trigonal ordered Hf1.5Zr0.5GaC (space group P3m1) | DFT-PBEsol | compression modulus: 146 GPa
tetragonal SrMoF6 (space group I4/m) | DFT-PBEsol | compression modulus: 38 GPa
orthorhombic ordered Cd0.2Hg0.8Te (space group Imm2) | DFT-PBEsol | compression modulus: 42 GPa
monoclinic ScBi2SbSe2Te4 (space group Pm) | rVV10 | compression modulus: 32 GPa
TiSn3C4 (space group R3m) | PET-OMat-S (machine-learned potential) | compression modulus: 129 GPa
orthorhombic Nb5Ir (space group Cmmm) | PET-OMat-S (machine-learned potential) | compression modulus: 200 GPa
Ti3NbAl4 (space group Pm) | PET-OMAD-S (machine-learned potential) | compression modulus: 117 GPa
orthorhombic Mo5Al (space group Cmmm) | DFT-PBEsol | compression modulus: 244 GPa
monoclinic In2Ga4AlAsSb6 (space group Cm) | DFT-PBEsol | compression modulus: 51 GPa
rhombohedral ordered GaP0.4Sb0.6 (space group R3m) | DFT-PBEsol | compression modulus: 60 GPa
rhombohedral KRb2ScCl6 (space group R-3) | PET-OMat-S (machine-learned potential) | compression modulus: 15 GPa
tetragonal NiCu4Al5 (space group P4/mmm) | PET-OMat-S (machine-learned potential) | compression modulus: 122 GPa
monoclinic ordered VSe0.75S1.25 (space group Cm) | rVV10 | compression modulus: 41 GPa
Li2ZnSnS3Se (space group P1) | DFT-PBEsol | compression modulus: 40 GPa
BaCaGa (space group P4/nmm) | DFT-PBEsol | compression modulus: 22 GPa
monoclinic Ca5As5P3 (space group Cm) | DFT-PBEsol | compression modulus: 51 GPa